Relaxed structures from a DFT study of Ir on Nb's site at the 1/2⟨111⟩ edge dislocation in Nb (Im-3m)

They can include metastable forms and reference structures, such as a clean host or a free molecule. Learned potentials proposed many of the starting structures, and made any amorphous part.

The defect in the dipole's cell (IrNb413), relaxed in PBEsol with the first 234 atoms held:
414
Lattice="32.6508 0 0 0.5205 27.8185 -2.6723 0 0 8.0168" pbc="T T T"
Nb 6.192 17.789 -1.361
Nb 11.879 22.409 -1.353
Nb 14.924 26.809 -1.356
Nb 11.954 26.943 -1.353
Nb 9.033 27.004 -1.351
Nb 8.995 17.804 -1.336
Nb 11.789 17.762 -1.32
Nb 6.155 22.422 -1.344
Nb 9.017 22.437 -1.348
Nb 3.171 26.859 -1.346
Nb 6.121 26.969 -1.348
Nb 3.302 5.685 -0.053
Nb 6.39 5.885 -0.086
Nb 18.482 0.978 -0.004
Nb 0.581 1.146 -0.026
Nb 15.481 1.141 0.003
Nb 3.584 1.307 -0.032
Nb 12.477 1.31 0.004
Nb 6.557 1.438 -0.029
Nb 9.505 1.443 -0.002
Nb 21.5 5.403 -0.008
Nb 24.36 5.384 -0.013
Nb 27.224 5.407 -0.016
Nb 18.624 5.462 0.002
Nb 30.104 5.469 -0.021
Nb 0.351 5.561 -0.037
Nb 15.724 5.557 0.021
Nb 12.765 5.692 0.037
Nb 16.091 10.279 -0.03
Nb 32.67 10.267 0.012
Nb 2.693 10.448 0
Nb 13.425 10.468 -0.014
Nb 5.356 10.669 -0.003
Nb 10.761 10.688 -0.009
Nb 8.059 10.792 -0.005
Nb 13.566 15.306 0.016
Nb 5.293 15.411 -0.029
Nb 10.831 15.423 0.014
Nb 8.061 15.461 -0.008
Nb 5.227 20.105 -0.019
Nb 8.063 20.132 -0.009
Nb 10.899 20.116 -0.001
Nb 13.72 20.061 -0.001
Nb 13.863 24.626 -0.031
Nb 5.172 24.683 -0.001
Nb 8.065 24.728 -0.011
Nb 10.952 24.707 -0.021
Nb 9.659 5.895 0.06
Nb 4.67 8.166 1.25
Nb 7.227 8.385 1.241
Nb 20.5 3.145 1.339
Nb 23.394 3.094 1.328
Nb 26.281 3.11 1.319
Nb 17.57 3.249 1.349
Nb 29.187 3.184 1.31
Nb 32.135 3.3 1.299
Nb 2.482 3.455 1.286
Nb 5.515 3.633 1.29
Nb 8.533 3.694 1.328
Nb 20.587 7.726 1.312
Nb 23.418 7.691 1.316
Nb 26.255 7.699 1.328
Nb 29.085 7.746 1.334
Nb 17.778 7.8 1.318
Nb 31.895 7.833 1.331
Nb 15.009 7.916 1.344
Nb 2.006 7.959 1.305
Nb 15.299 12.77 1.318
Nb 4.395 12.996 1.317
Nb 12.624 12.958 1.338
Nb 7.131 13.103 1.322
Nb 9.905 13.091 1.343
Nb 4.333 17.747 1.3
Nb 7.125 17.8 1.319
Nb 9.928 17.796 1.343
Nb 4.239 22.39 1.33
Nb 7.11 22.431 1.327
Nb 9.97 22.432 1.323
Nb 12.837 22.391 1.317
Nb 1.178 26.762 1.334
Nb 15.924 26.755 1.314
Nb 4.16 26.903 1.324
Nb 12.938 26.906 1.319
Nb 7.095 26.991 1.324
Nb 10.002 26.994 1.32
Nb 14.587 3.4 1.363
Nb 11.556 3.588 1.361
Nb 12.324 8.103 1.392
Nb 9.76 8.363 1.449
Nb 12.713 17.734 1.354
Nb 1.583 1.199 2.643
Nb 4.579 1.356 2.639
Nb 7.54 1.46 2.65
Nb 31.067 5.497 2.647
Nb 1.327 5.598 2.631
Nb 4.307 5.744 2.611
Nb 7.445 5.911 2.619
Nb 16.988 10.227 2.637
Nb 3.465 15.334 2.638
Nb 6.213 15.436 2.649
Nb 14.843 24.587 2.638
Nb 11.918 24.685 2.648
Nb 31.23 1.042 2.654
Nb 16.484 1.085 2.673
Nb 13.477 1.254 2.675
Nb 10.491 1.409 2.674
Nb 19.585 5.438 2.669
Nb 22.454 5.392 2.662
Nb 25.314 5.388 2.658
Nb 28.182 5.424 2.655
Nb 16.697 5.521 2.687
Nb 13.761 5.641 2.702
Nb 10.708 5.841 2.738
Nb 0.913 10.322 2.68
Nb 14.311 10.4 2.653
Nb 3.578 10.52 2.668
Nb 11.655 10.622 2.663
Nb 6.257 10.727 2.669
Nb 8.96 10.781 2.669
Nb 14.467 15.253 2.684
Nb 11.748 15.392 2.689
Nb 8.987 15.458 2.673
Nb 6.172 20.118 2.656
Nb 9.008 20.131 2.667
Nb 11.842 20.102 2.672
Nb 3.228 24.626 2.676
Nb 6.139 24.705 2.668
Nb 9.026 24.729 2.659
Nb 5.519 8.267 3.889
Nb 21.468 3.121 4.008
Nb 24.356 3.092 3.997
Nb 27.246 3.13 3.988
Nb 18.552 3.208 4.018
Nb 30.165 3.218 3.98
Nb 0.478 3.348 3.967
Nb 15.587 3.345 4.031
Nb 3.492 3.516 3.958
Nb 12.568 3.525 4.036
Nb 6.523 3.672 3.973
Nb 9.539 3.677 4.014
Nb 21.529 7.71 3.985
Nb 24.364 7.689 3.992
Nb 27.2 7.711 4.003
Nb 18.711 7.77 3.987
Nb 30.025 7.771 4.008
Nb 0.172 7.871 3.996
Nb 15.926 7.873 4.006
Nb 2.905 8.016 3.965
Nb 13.208 8.029 4.043
Nb 8.07 8.384 3.988
Nb 2.602 12.876 4
Nb 13.518 12.897 4.004
Nb 5.299 13.046 3.986
Nb 8.057 13.111 4.001
Nb 10.819 13.059 4.019
Nb 13.632 17.699 4.026
Nb 5.261 17.772 3.977
Nb 8.06 17.805 4
Nb 10.86 17.782 4.021
Nb 5.198 22.408 4.001
Nb 8.063 22.436 3.999
Nb 10.923 22.423 3.994
Nb 13.797 22.369 3.985
Nb 2.176 26.812 4.002
Nb 5.144 26.94 3.997
Nb 13.928 26.86 3.991
Nb 8.065 27.003 3.995
Nb 10.976 26.972 3.992
Nb 10.613 8.295 4.126
Nb 17.484 1.03 5.343
Nb 32.231 1.093 5.322
Nb 14.479 1.197 5.348
Nb 2.585 1.254 5.315
Nb 5.571 1.402 5.312
Nb 11.483 1.362 5.349
Nb 8.523 1.462 5.334
Nb 20.543 5.418 5.339
Nb 23.407 5.386 5.333
Nb 26.268 5.395 5.329
Nb 29.142 5.445 5.326
Nb 32.032 5.528 5.313
Nb 2.31 5.639 5.299
Nb 5.342 5.82 5.266
Nb 17.893 10.18 5.306
Nb 15.199 10.337 5.321
Nb 1.804 10.383 5.349
Nb 12.541 10.544 5.335
Nb 4.464 10.599 5.34
Nb 9.86 10.743 5.339
Nb 7.158 10.771 5.339
Nb 4.376 15.377 5.312
Nb 7.136 15.454 5.328
Nb 4.285 20.088 5.324
Nb 7.117 20.128 5.332
Nb 9.954 20.126 5.343
Nb 12.782 20.083 5.344
Nb 4.203 24.656 5.346
Nb 7.102 24.72 5.337
Nb 9.988 24.722 5.328
Nb 12.888 24.658 5.317
Nb 17.661 5.49 5.352
Nb 14.746 5.596 5.37
Nb 11.752 5.76 5.393
Nb 8.58 5.912 5.356
Nb 9.91 15.445 5.353
Nb 12.66 15.353 5.362
Nb 31.147 3.257 6.648
Nb 1.477 3.4 6.634
Nb 4.504 3.579 6.631
Nb 3.794 8.084 6.621
Nb 6.368 8.347 6.551
Nb 22.432 3.104 6.676
Nb 25.318 3.097 6.667
Nb 19.529 3.174 6.687
Nb 28.215 3.155 6.657
Nb 16.581 3.294 6.699
Nb 13.58 3.459 6.709
Nb 10.547 3.64 6.699
Nb 7.53 3.692 6.659
Nb 19.647 7.746 6.658
Nb 22.473 7.699 6.658
Nb 25.31 7.691 6.669
Nb 28.143 7.726 6.677
Nb 16.848 7.834 6.669
Nb 30.961 7.8 6.679
Nb 1.093 7.912 6.66
Nb 14.101 7.968 6.701
Nb 8.903 8.386 6.742
Nb 14.409 12.833 6.669
Nb 3.497 12.938 6.667
Nb 11.725 13.014 6.689
Nb 6.211 13.083 6.66
Nb 8.982 13.107 6.681
Nb 11.458 8.194 6.768
Nb 25.289 17.043 -1.358
Nb 27.986 17.202 -1.365
Nb 30.646 17.418 -1.371
Nb 0.677 17.587 -1.38
Nb 3.411 17.715 -1.377
Nb 23.773 21.888 -1.367
Nb 20.624 22.09 -1.378
Nb 17.653 22.24 -1.373
Nb 14.755 22.342 -1.362
Nb 23.896 26.35 -1.352
Nb 20.93 26.479 -1.364
Nb 17.927 26.647 -1.362
Nb 22.59 17.13 -1.344
Nb 19.919 17.324 -1.34
Nb 17.254 17.508 -1.327
Nb 14.548 17.657 -1.319
Nb 27.016 21.939 -1.303
Nb 30.097 22.159 -1.329
Nb 33.043 22.285 -1.335
Nb 3.28 22.37 -1.342
Nb 26.834 26.383 -1.333
Nb 29.812 26.543 -1.329
Nb 32.821 26.71 -1.335
Nb 21.881 19.592 -0.089
Nb 24.356 0.81 -0.011
Nb 21.445 0.855 -0.007
Nb 27.266 0.861 -0.015
Nb 30.228 0.989 -0.017
Nb 21.573 10.049 -0.037
Nb 24.37 10.018 -0.018
Nb 27.169 10.045 0.006
Nb 18.807 10.14 -0.039
Nb 29.944 10.129 0.016
Nb 24.376 14.72 -0.02
Nb 21.618 14.788 -0.028
Nb 27.14 14.76 -0.01
Nb 29.843 14.927 -0.017
Nb 18.934 14.957 -0.01
Nb 16.26 15.138 0.003
Nb 32.518 15.111 -0.028
Nb 2.559 15.284 -0.035
Nb 24.427 19.394 -0.047
Nb 19.243 19.82 -0.037
Nb 29.553 19.784 0.014
Nb 32.274 19.941 -0.021
Nb 2.409 20.042 -0.027
Nb 16.507 19.961 -0.008
Nb 22.864 24.138 -0.022
Nb 25.872 24.103 0.003
Nb 19.824 24.323 -0.049
Nb 28.896 24.265 0.015
Nb 16.815 24.499 -0.043
Nb 31.921 24.454 0.017
Nb 2.247 24.593 0.005
Nb 26.961 19.527 0.117
Nb 23.447 12.376 1.308
Nb 26.22 12.384 1.334
Nb 20.691 12.45 1.301
Nb 28.97 12.477 1.347
Nb 17.978 12.594 1.307
Nb 31.682 12.63 1.34
Nb 1.711 12.813 1.332
Nb 23.464 17.064 1.327
Nb 26.184 17.091 1.324
Nb 20.804 17.256 1.335
Nb 28.873 17.286 1.309
Nb 18.143 17.45 1.34
Nb 31.542 17.484 1.298
Nb 1.582 17.634 1.292
Nb 21.639 22.019 1.28
Nb 18.628 22.2 1.287
Nb 31.101 22.212 1.346
Nb 1.356 22.318 1.335
Nb 15.717 22.311 1.304
Nb 24.878 26.336 1.327
Nb 21.932 26.42 1.309
Nb 27.818 26.43 1.341
Nb 18.935 26.587 1.31
Nb 30.814 26.6 1.341
Nb 15.453 17.612 1.351
Nb 24.935 21.806 1.387
Nb 28.107 22.047 1.366
Nb 22.504 10.034 2.639
Nb 19.724 10.105 2.632
Nb 22.535 14.761 2.646
Nb 30.735 14.992 2.65
Nb 0.76 15.172 2.641
Nb 22.757 19.536 2.563
Nb 20.134 19.768 2.623
Nb 0.542 19.98 2.649
Nb 3.345 20.067 2.648
Nb 23.874 24.093 2.65
Nb 20.835 24.261 2.625
Nb 17.811 24.449 2.626
Nb 22.42 0.826 2.666
Nb 25.323 0.817 2.66
Nb 19.478 0.931 2.668
Nb 28.247 0.899 2.659
Nb 25.303 10.023 2.662
Nb 28.097 10.068 2.684
Nb 30.858 10.173 2.688
Nb 25.296 14.722 2.661
Nb 28.045 14.816 2.668
Nb 19.829 14.903 2.658
Nb 17.153 15.08 2.672
Ir 25.269 19.267 2.676
Nb 27.785 19.628 2.719
Nb 17.433 19.922 2.657
Nb 30.452 19.853 2.67
Nb 14.654 20.03 2.67
Nb 26.864 24.123 2.69
Nb 29.911 24.335 2.694
Nb 32.923 24.508 2.686
Nb 21.606 12.42 3.972
Nb 24.369 12.368 3.99
Nb 27.14 12.405 4.014
Nb 18.879 12.541 3.974
Nb 29.882 12.519 4.016
Nb 16.192 12.711 3.987
Nb 32.578 12.69 4.009
Nb 24.392 17.054 3.984
Nb 27.113 17.113 3.983
Nb 21.697 17.199 4.003
Nb 19.029 17.395 4.009
Nb 29.763 17.354 3.973
Nb 32.434 17.536 3.969
Nb 16.358 17.562 4.021
Nb 2.497 17.678 3.966
Nb 25.931 21.829 4.023
Nb 22.63 21.983 3.958
Nb 29.107 22.103 4.028
Nb 19.607 22.155 3.961
Nb 2.321 22.345 4.006
Nb 16.685 22.279 3.973
Nb 32.077 22.252 4.021
Nb 25.851 26.347 4.009
Nb 22.917 26.38 3.985
Nb 19.934 26.535 3.981
Nb 28.809 26.479 4.014
Nb 16.924 26.704 3.983
Nb 31.815 26.653 4.01
Nb 23.586 19.469 5.192
Nb 23.391 0.812 5.337
Nb 26.292 0.833 5.33
Nb 20.465 0.889 5.339
Nb 29.232 0.94 5.33
Nb 23.435 10.024 5.317
Nb 26.236 10.029 5.342
Nb 20.645 10.072 5.305
Nb 23.443 14.724 5.327
Nb 26.216 14.737 5.339
Nb 20.723 14.844 5.325
Nb 28.956 14.859 5.338
Nb 18.043 15.019 5.339
Nb 31.628 15.05 5.319
Nb 1.658 15.229 5.312
Nb 21.015 19.688 5.269
Nb 18.338 19.878 5.323
Nb 31.354 19.895 5.333
Nb 1.476 20.011 5.318
Nb 15.582 19.998 5.341
Nb 24.867 24.09 5.337
Nb 21.848 24.194 5.313
Nb 18.816 24.389 5.298
Nb 15.826 24.547 5.307
Nb 29.022 10.094 5.359
Nb 31.767 10.217 5.359
Nb 15.365 15.197 5.352
Nb 26.107 19.414 5.392
Nb 28.659 19.705 5.361
Nb 27.885 24.196 5.359
Nb 30.921 24.396 5.366
Nb 1.264 24.554 5.355
Nb 22.521 12.388 6.647
Nb 19.781 12.491 6.644
Nb 25.296 12.374 6.671
Nb 28.062 12.431 6.691
Nb 17.084 12.65 6.655
Nb 30.785 12.571 6.688
Nb 0.819 12.75 6.68

The defect in the dipole's cell (IrNb413), relaxed in PBEsol with the first 233 atoms held:
414
Lattice="32.6508 0 0 0.5205 27.8185 -2.6723 0 0 8.0168" pbc="T T T"
Nb 3.41 17.716 -1.375
Nb 6.192 17.789 -1.361
Nb 11.879 22.409 -1.353
Nb 14.924 26.809 -1.356
Nb 11.954 26.943 -1.353
Nb 9.033 27.004 -1.351
Nb 8.995 17.804 -1.336
Nb 11.789 17.762 -1.32
Nb 3.279 22.367 -1.34
Nb 6.155 22.422 -1.344
Nb 9.017 22.437 -1.348
Nb 3.171 26.859 -1.346
Nb 6.121 26.969 -1.348
Nb 3.302 5.685 -0.053
Nb 6.39 5.885 -0.086
Nb 30.233 0.993 -0.014
Nb 0.581 1.146 -0.026
Nb 15.481 1.141 0.003
Nb 3.584 1.307 -0.032
Nb 12.477 1.31 0.004
Nb 6.557 1.438 -0.029
Nb 9.505 1.443 -0.002
Nb 21.5 5.403 -0.008
Nb 24.36 5.384 -0.013
Nb 27.224 5.407 -0.016
Nb 18.624 5.462 0.002
Nb 30.104 5.469 -0.021
Nb 0.351 5.561 -0.037
Nb 15.724 5.557 0.021
Nb 12.765 5.692 0.037
Nb 16.091 10.279 -0.03
Nb 32.67 10.267 0.012
Nb 2.693 10.448 0
Nb 13.425 10.468 -0.014
Nb 5.356 10.669 -0.003
Nb 10.761 10.688 -0.009
Nb 8.059 10.792 -0.005
Nb 2.559 15.285 -0.034
Nb 13.566 15.306 0.016
Nb 5.293 15.411 -0.029
Nb 10.831 15.423 0.014
Nb 8.061 15.461 -0.008
Nb 5.227 20.105 -0.019
Nb 8.063 20.132 -0.009
Nb 10.899 20.116 -0.001
Nb 2.25 24.59 0.007
Nb 13.863 24.626 -0.031
Nb 5.172 24.683 -0.001
Nb 8.065 24.728 -0.011
Nb 10.952 24.707 -0.021
Nb 9.659 5.895 0.06
Nb 4.67 8.166 1.25
Nb 7.227 8.385 1.241
Nb 20.5 3.145 1.339
Nb 23.394 3.094 1.328
Nb 26.281 3.11 1.319
Nb 17.57 3.249 1.349
Nb 29.187 3.184 1.31
Nb 32.135 3.3 1.299
Nb 2.482 3.455 1.286
Nb 5.515 3.633 1.29
Nb 8.533 3.694 1.328
Nb 20.587 7.726 1.312
Nb 23.418 7.691 1.316
Nb 26.255 7.699 1.328
Nb 29.085 7.746 1.334
Nb 17.778 7.8 1.318
Nb 31.895 7.833 1.331
Nb 15.009 7.916 1.344
Nb 2.006 7.959 1.305
Nb 1.711 12.812 1.332
Nb 4.395 12.996 1.317
Nb 12.624 12.958 1.338
Nb 7.131 13.103 1.322
Nb 9.905 13.091 1.343
Nb 4.333 17.747 1.3
Nb 7.125 17.8 1.319
Nb 9.928 17.796 1.343
Nb 4.239 22.39 1.33
Nb 7.11 22.431 1.327
Nb 9.97 22.432 1.323
Nb 12.837 22.391 1.317
Nb 1.178 26.762 1.334
Nb 4.16 26.903 1.324
Nb 12.938 26.906 1.319
Nb 7.095 26.991 1.324
Nb 10.002 26.994 1.32
Nb 14.587 3.4 1.363
Nb 11.556 3.588 1.361
Nb 12.324 8.103 1.392
Nb 9.76 8.363 1.449
Nb 12.713 17.734 1.354
Nb 1.583 1.199 2.643
Nb 4.579 1.356 2.639
Nb 7.54 1.46 2.65
Nb 31.067 5.497 2.647
Nb 1.327 5.598 2.631
Nb 4.307 5.744 2.611
Nb 7.445 5.911 2.619
Nb 16.988 10.227 2.637
Nb 3.465 15.334 2.638
Nb 6.213 15.436 2.649
Nb 3.344 20.066 2.65
Nb 11.918 24.685 2.648
Nb 31.23 1.042 2.654
Nb 16.484 1.085 2.673
Nb 13.477 1.254 2.675
Nb 10.491 1.409 2.674
Nb 19.585 5.438 2.669
Nb 22.454 5.392 2.662
Nb 25.314 5.388 2.658
Nb 28.182 5.424 2.655
Nb 16.697 5.521 2.687
Nb 13.761 5.641 2.702
Nb 10.708 5.841 2.738
Nb 0.913 10.322 2.68
Nb 14.311 10.4 2.653
Nb 3.578 10.52 2.668
Nb 11.655 10.622 2.663
Nb 6.257 10.727 2.669
Nb 8.96 10.781 2.669
Nb 11.748 15.392 2.689
Nb 8.987 15.458 2.673
Nb 6.172 20.118 2.656
Nb 9.008 20.131 2.667
Nb 11.842 20.102 2.672
Nb 3.228 24.626 2.676
Nb 6.139 24.705 2.668
Nb 9.026 24.729 2.659
Nb 5.519 8.267 3.889
Nb 21.468 3.121 4.008
Nb 24.356 3.092 3.997
Nb 27.246 3.13 3.988
Nb 18.552 3.208 4.018
Nb 30.165 3.218 3.98
Nb 0.478 3.348 3.967
Nb 15.587 3.345 4.031
Nb 3.492 3.516 3.958
Nb 12.568 3.525 4.036
Nb 6.523 3.672 3.973
Nb 9.539 3.677 4.014
Nb 21.529 7.71 3.985
Nb 24.364 7.689 3.992
Nb 27.2 7.711 4.003
Nb 18.711 7.77 3.987
Nb 30.025 7.771 4.008
Nb 0.172 7.871 3.996
Nb 15.926 7.873 4.006
Nb 2.905 8.016 3.965
Nb 13.208 8.029 4.043
Nb 8.07 8.384 3.988
Nb 2.602 12.876 4
Nb 13.518 12.897 4.004
Nb 5.299 13.046 3.986
Nb 8.057 13.111 4.001
Nb 10.819 13.059 4.019
Nb 5.261 17.772 3.977
Nb 8.06 17.805 4
Nb 10.86 17.782 4.021
Nb 5.198 22.408 4.001
Nb 8.063 22.436 3.999
Nb 10.923 22.423 3.994
Nb 2.176 26.812 4.002
Nb 5.144 26.94 3.997
Nb 13.928 26.86 3.991
Nb 8.065 27.003 3.995
Nb 10.976 26.972 3.992
Nb 10.613 8.295 4.126
Nb 17.484 1.03 5.343
Nb 32.231 1.093 5.322
Nb 14.479 1.197 5.348
Nb 2.585 1.254 5.315
Nb 5.571 1.402 5.312
Nb 11.483 1.362 5.349
Nb 8.523 1.462 5.334
Nb 20.543 5.418 5.339
Nb 23.407 5.386 5.333
Nb 26.268 5.395 5.329
Nb 29.142 5.445 5.326
Nb 32.032 5.528 5.313
Nb 2.31 5.639 5.299
Nb 5.342 5.82 5.266
Nb 15.199 10.337 5.321
Nb 1.804 10.383 5.349
Nb 12.541 10.544 5.335
Nb 4.464 10.599 5.34
Nb 9.86 10.743 5.339
Nb 7.158 10.771 5.339
Nb 4.376 15.377 5.312
Nb 7.136 15.454 5.328
Nb 4.285 20.088 5.324
Nb 7.117 20.128 5.332
Nb 9.954 20.126 5.343
Nb 12.782 20.083 5.344
Nb 4.203 24.656 5.346
Nb 7.102 24.72 5.337
Nb 9.988 24.722 5.328
Nb 12.888 24.658 5.317
Nb 17.661 5.49 5.352
Nb 14.746 5.596 5.37
Nb 11.752 5.76 5.393
Nb 8.58 5.912 5.356
Nb 31.768 10.217 5.36
Nb 9.91 15.445 5.353
Nb 12.66 15.353 5.362
Nb 31.147 3.257 6.648
Nb 1.477 3.4 6.634
Nb 4.504 3.579 6.631
Nb 3.794 8.084 6.621
Nb 6.368 8.347 6.551
Nb 22.432 3.104 6.676
Nb 25.318 3.097 6.667
Nb 19.529 3.174 6.687
Nb 28.215 3.155 6.657
Nb 16.581 3.294 6.699
Nb 13.58 3.459 6.709
Nb 10.547 3.64 6.699
Nb 7.53 3.692 6.659
Nb 19.647 7.746 6.658
Nb 22.473 7.699 6.658
Nb 25.31 7.691 6.669
Nb 28.143 7.726 6.677
Nb 16.848 7.834 6.669
Nb 30.961 7.8 6.679
Nb 1.093 7.912 6.66
Nb 14.101 7.968 6.701
Nb 8.903 8.386 6.742
Nb 14.409 12.833 6.669
Nb 3.497 12.938 6.667
Nb 11.725 13.014 6.689
Nb 6.211 13.083 6.66
Nb 8.982 13.107 6.681
Nb 11.458 8.194 6.768
Nb 27.973 17.23 -1.367
Nb 30.641 17.429 -1.372
Nb 0.672 17.587 -1.379
Nb 20.638 22.08 -1.382
Nb 17.653 22.243 -1.379
Nb 14.754 22.344 -1.362
Nb 20.941 26.463 -1.361
Nb 17.936 26.641 -1.36
Nb 22.557 17.089 -1.344
Nb 25.279 17.06 -1.348
Nb 19.908 17.32 -1.333
Nb 17.245 17.508 -1.327
Nb 14.543 17.658 -1.318
Nb 23.862 21.814 -1.343
Nb 27.118 22.005 -1.313
Nb 30.128 22.17 -1.323
Nb 33.043 22.284 -1.333
Nb 23.895 26.341 -1.35
Nb 26.83 26.394 -1.33
Nb 29.817 26.55 -1.329
Nb 32.827 26.712 -1.335
Nb 21.878 19.592 -0.091
Nb 21.444 0.85 -0.003
Nb 24.352 0.81 -0.008
Nb 27.266 0.866 -0.011
Nb 18.486 0.976 -0.002
Nb 24.371 10.02 -0.018
Nb 27.17 10.046 0.005
Nb 18.807 10.141 -0.04
Nb 21.575 10.05 -0.038
Nb 29.944 10.133 0.015
Nb 24.379 14.717 -0.019
Nb 21.625 14.791 -0.029
Nb 27.137 14.777 -0.006
Nb 29.837 14.937 -0.021
Nb 18.93 14.958 -0.009
Nb 16.258 15.138 0.005
Nb 32.513 15.115 -0.029
Ir 24.388 19.255 -0.02
Nb 19.232 19.829 -0.034
Nb 29.54 19.8 0.004
Nb 32.262 19.939 -0.02
Nb 2.405 20.039 -0.025
Nb 16.508 19.966 -0.007
Nb 13.719 20.06 0
Nb 22.882 24.111 -0.032
Nb 25.871 24.099 0.008
Nb 19.837 24.315 -0.045
Nb 28.915 24.283 0.022
Nb 16.82 24.499 -0.042
Nb 31.934 24.461 0.018
Nb 26.899 19.568 0.06
Nb 23.448 12.374 1.309
Nb 26.222 12.384 1.335
Nb 20.693 12.451 1.295
Nb 28.975 12.476 1.341
Nb 17.979 12.593 1.305
Nb 31.682 12.632 1.338
Nb 15.301 12.771 1.319
Nb 23.486 17.069 1.313
Nb 26.209 17.076 1.309
Nb 20.796 17.253 1.332
Nb 28.863 17.294 1.301
Nb 18.133 17.454 1.343
Nb 31.53 17.483 1.298
Nb 1.581 17.634 1.293
Nb 24.872 21.808 1.299
Nb 21.635 22.026 1.283
Nb 18.629 22.2 1.296
Nb 1.358 22.313 1.337
Nb 15.719 22.315 1.307
Nb 24.869 26.337 1.332
Nb 21.93 26.414 1.315
Nb 27.818 26.437 1.345
Nb 18.937 26.586 1.311
Nb 30.816 26.602 1.341
Nb 15.925 26.757 1.313
Nb 15.453 17.612 1.353
Nb 28.114 22.051 1.354
Nb 31.105 22.212 1.352
Nb 22.699 19.499 2.517
Nb 22.503 10.033 2.639
Nb 19.723 10.101 2.631
Nb 22.53 14.742 2.649
Nb 30.731 14.993 2.648
Nb 0.758 15.173 2.641
Nb 20.122 19.756 2.62
Nb 0.541 19.974 2.648
Nb 20.852 24.243 2.639
Nb 17.823 24.441 2.629
Nb 14.843 24.591 2.639
Nb 22.418 0.825 2.669
Nb 25.318 0.816 2.661
Nb 19.48 0.927 2.668
Nb 28.246 0.901 2.66
Nb 25.304 10.02 2.662
Nb 28.099 10.066 2.682
Nb 30.858 10.172 2.687
Nb 25.299 14.721 2.661
Nb 28.052 14.813 2.665
Nb 19.822 14.894 2.656
Nb 17.148 15.077 2.672
Nb 14.467 15.253 2.686
Nb 25.223 19.392 2.703
Nb 27.769 19.638 2.703
Nb 30.436 19.846 2.667
Nb 17.421 19.926 2.661
Nb 14.65 20.033 2.673
Nb 23.875 24.096 2.656
Nb 26.887 24.154 2.679
Nb 29.926 24.344 2.695
Nb 32.929 24.509 2.686
Nb 21.604 12.411 3.969
Nb 24.374 12.37 3.989
Nb 27.147 12.402 4.012
Nb 18.876 12.537 3.973
Nb 29.882 12.522 4.015
Nb 16.191 12.708 3.987
Nb 32.577 12.691 4.009
Nb 24.382 17.035 3.992
Nb 21.684 17.173 4.004
Nb 27.083 17.154 3.978
Nb 19.024 17.386 4.011
Nb 29.748 17.36 3.975
Nb 32.422 17.537 3.966
Nb 16.354 17.562 4.023
Nb 2.492 17.677 3.967
Nb 13.631 17.698 4.027
Nb 22.747 21.917 3.955
Nb 26.001 21.902 4.029
Nb 19.638 22.143 3.975
Nb 29.117 22.113 4.015
Nb 32.076 22.248 4.013
Nb 2.319 22.342 4.005
Nb 16.684 22.279 3.977
Nb 13.794 22.37 3.987
Nb 22.913 26.371 3.991
Nb 25.85 26.358 4.01
Nb 19.937 26.528 3.982
Nb 28.819 26.497 4.018
Nb 16.928 26.701 3.985
Nb 31.823 26.659 4.012
Nb 23.385 0.813 5.337
Nb 26.289 0.835 5.333
Nb 20.464 0.886 5.339
Nb 29.236 0.945 5.331
Nb 23.438 10.021 5.318
Nb 26.239 10.03 5.343
Nb 20.647 10.071 5.304
Nb 17.895 10.181 5.307
Nb 23.458 14.725 5.319
Nb 26.229 14.732 5.33
Nb 20.712 14.829 5.317
Nb 28.943 14.875 5.328
Nb 18.038 15.015 5.34
Nb 31.621 15.054 5.318
Nb 1.656 15.231 5.311
Nb 23.554 19.397 5.274
Nb 21.01 19.669 5.285
Nb 18.336 19.875 5.321
Nb 31.35 19.898 5.328
Nb 1.472 20.009 5.318
Nb 15.579 20.001 5.343
Nb 24.879 24.092 5.337
Nb 21.866 24.175 5.314
Nb 18.826 24.379 5.297
Nb 15.828 24.547 5.307
Nb 29.025 10.095 5.358
Nb 15.364 15.196 5.353
Nb 28.653 19.726 5.368
Nb 27.901 24.215 5.356
Nb 30.931 24.404 5.364
Nb 1.266 24.553 5.353
Nb 26.077 19.483 5.463
Nb 22.527 12.389 6.645
Nb 19.781 12.489 6.644
Nb 25.3 12.371 6.671
Nb 28.06 12.441 6.687
Nb 17.082 12.65 6.656
Nb 30.783 12.576 6.686
Nb 0.818 12.753 6.679
